Simulation summary

At the r²SCAN+U level, B2 Fe1 O6 Sn1 (P1̄) shows a mean Bader basin volume (Fe) of 9.6 Å³, a mean Bader basin volume (Sn) of 9.7 Å³, a mean Bader basin volume (B) of 1.5 Å³ and a mean Bader basin volume (O) of 12.7 Å³. At the r2SCAN level, K2 Mo3 O12 Zn2 (P2₁/c) shows a formation energy of -2.12 eV/atom. At the r2SCAN level, LiPd2Al4 (R-3m) shows a permittivity at 633 nm (ε1) of -9.0 and a permittivity at 633 nm (ε2) of 2.6. At the r2SCAN level, Al1 Pd2 Sn1 Sr1 (P4/nmm) shows a permittivity at 633 nm (ε1) of -8.8 and a permittivity at 633 nm (ε2) of 7.6. At the r²SCAN+U level, Na2Cr(CO3)(PO4) (P21/m) shows a magnetic moment of 0.00 μB/atom. According to r²SCAN+rVV10 shifted to the HSE06 gap, Br2 P1 S4 Tl5 (Amm2) has a refractive index at 589 nm (along a) of 2.69, a refractive index at 589 nm (along b) of 2.78 and a refractive index at 589 nm (along c) of 2.56. At the r²SCAN+rVV10 level, WMoSe2S2 (P-6m2) shows a mean Bader basin volume (W) of 13.0 Å³, a mean Bader basin volume (Mo) of 13.4 Å³, a mean Bader basin volume (Se) of 23.3 Å³ and a mean Bader basin volume (S) of 21.4 Å³. At the r2SCAN level, Ge2 La3 Ni1 (Pnma) shows a bulk modulus of 56 GPa. According to r2SCAN, Pd1 Pt1 Sb1 (P4/nmm) has a states at Fermi level with spin-orbit coupling of 0.67 per eV per atom. At the r2SCAN level, Nb4 O3 Zr9 (P6₃/mmc) shows a colour CIELAB (L*) of 80, a colour CIELAB (a*) of 2, a colour CIELAB (b*) of 1 and a colour CIELAB (C*) of 2. According to r2SCAN, Hf2PdP2 (P63/mmc) has a nearest neighbours (Pd–P) of 2.26 Å and a nearest neighbours (Hf–P) of 2.62 Å. According to r2SCAN, As3 Hf1 La2 Rh4 (P4̄m2) has a nearest neighbours (Rh–As) of 2.49 Å, a nearest neighbours (Hf–Rh) of 2.61 Å and a nearest neighbours (La–As) of 3.14 Å.